Calculated properties

Be on Al's site next to Ti on Al's site in wurtzite AlN [P63mc] (charge -1, spin 1/2, about Cs symmetry, nucleus: Al with 4 N at 1.85 to 1.90 Å, 3.22 Å from the atom with the most spin, mean of 2 alike) was studied in hybrid DFT (HSE06) (remark: the isotropic part lacks core polarization), where its a_iso(²⁷Al) equals 8.58 MHz and its ²⁷Al anisotropic hyperfine constant b (A∥ = a + 2b) equals 0.86 MHz.